Simulation summary

| formula | case | functional | remark | result |
|---|---|---|---|---|
| second transition state in the aqueous cleavage of the Sn-O bond of Sn(CH3)(OH)2-OSn(OH)2CH3 (a cluster model of a tin-oxo resist) by two HF | 3 further explicit waters, etchant at 1 mol/L, its parts already together, a path on which the metal first binds the new group; at this point: 2 H transfers | ωB97M-V/SMD//B3LYP-D4 | - | Sn-O Wiberg bond order (bond to the leaving group) 0.55; intrinsic atomic orbital charge on the central Sn 1.88 e; intrinsic atomic orbital charge on the leaving O -0.93 e |
| diamond (carbon) | substitutional oxygen, q = +2, without phonon-carrier scattering | HSE06 (partly with r2SCAN force constants) + T-matrix and Boltzmann transport | the same calculation in r2SCAN missed its lab check on dopants that give free carriers; from a small supercell, whose images affect the defect strongly | lattice thermal conductivity at 300 K (1e17 defects/cm³) 2600 W/(m K); lattice thermal conductivity at 300 K (1e18 defects/cm³) 2490 W/(m K); lattice thermal conductivity at 300 K (1e19 defects/cm³) 1940 W/(m K); lattice thermal conductivity at 300 K (1e20 defects/cm³) 903 W/(m K); lattice thermal conductivity at 300 K (1e21 defects/cm³) 356 W/(m K) |